DFT results

compound & symmetry & system & method & remark & result \\
\hline
Pt$_{3}$AgCu$_{8}$ & - & (001)-oriented slab, roughly 13 Å in thickness, a {111} face of the cubic parent, outermost copper substituted with cobalt & HSE06 & doubtful: the cells may differ in a second way, such as a distortion that only some of them made, so their differences needn't come from the stated change & electron work function 4.79 eV \\
W$_{2}$O$_{3}$I$_{4}$ & P$\bar{1}$, triclinic & - & rVV10 & - & calculated HOMO-LUMO energy gap ΔE$_{HL}$ 0.000 eV \\
MgLaIrGe$_{2}$ & I$\bar{4}$m2, tetragonal & (100) facet, 12.5-Å-thick slab & HSE06 & doubtful: it includes the strain energy of another functional's geometry & surface formation energy 1.34 J/m^2 \\
ordered Mg$_{0.125}$Zn$_{0.875}$O & C2, monoclinic & neutral V$_{\mathrm{O}}$ defect (site 3 of 4), 32 atoms per supercell & r2SCAN & - & average nearest-neighbor outward relaxation at the defect site -0.161 Å; largest host-atom relaxation distance 0.256 Å \\
Mg5NiO6 & C2/m & neutral H interstitial, 36-atom cell & PBEsol+SOC & - & cell spin magnetic moment 4.994 μB; largest local magnetic moment (spin contribution) 1.518 μB; maximum absolute site-resolved orbital moment m$_{orb}$ 0.132 μB \\
SrSiAs$_{2}$O$_{8}$ & C2/m, monoclinic & (100) facet, 3.9-Å-thick slab & r2SCAN & - & mean NN distance 1.753 Å; extent of the slab's atomic coordinates along the surface normal 3.081 Å; minimum interatomic distance 1.651 Å \\
Ca$_{2}$AuGa & Amm2, orthorhombic & (010) facet, 8.2-Å-thick slab & r2SCAN & - & surface formation energy 0.77 J/m^2 \\
Cs$_{2}$Ca$_{2}$AsSb & P4mm, tetragonal & - & HSE06 & - & calculated electronic band gap 2.17 eV \\
Tl2O & R-3m & sheet, 2 layers & rev-vdW-DF2 & - & directionally averaged hole effective mass (harmonic mean) 0.403 m0 \\
ordered Ge$_{0.5}$Si$_{2.5}$N$_{4}$ & I$\bar{4}$, tetragonal & neutral V$_{\mathrm{N}}$ defect (next to 3 Si), 28 atoms per supercell & GW (G0W0 from r²SCAN) & - & calculated HOMO-LUMO energy gap ΔE$_{HL}$ 1.342 eV \\
ZrAu & P4/nmm, tetragonal & (001) facet, 12.6-Å-thick slab & HSE06 & - & D(E) averaged from about 0.2 eV below to about 0.2 eV above E$_{F}$ 0.501 states/eV per atom \\
Ta13Nb3 & Amm2 & neutral Ta vacancy (site 2 of 7), 32-atom cell, Nb-rich & PBEsol & - & formation enthalpy 2.98 eV \\
MgCoGa2 & P21/c & (010) surface, 7.1 Å film & LDA & doubtful: it includes the strain energy of another functional's geometry & surface formation energy 1.74 J/m^2 \\
HfW$_{2}$ & P6$_{3}$/mmc, hexagonal & Mn$_{\mathrm{W}}$ defect (6-fold site), 1 out of 24 & PET-OMat-S (machine-learned potential) & - & substitution energy E$_{sub}$ -0.09 eV \\
Pb$_{3}$SnTe$_{4}$ & R$\bar{3}$m, rhombohedral & Se$_{\mathrm{Te}}$ defect (next to 3 Pb and 3 Sn), 1 out of 16 & LDA & doubtful: it includes the strain energy of another functional's geometry & substitution energy E$_{sub}$ -0.20 eV \\
YSc2H3I6 & Cm & - & HSE06+D3(BJ) & - & formation energy per atom -1.51 eV per atom \\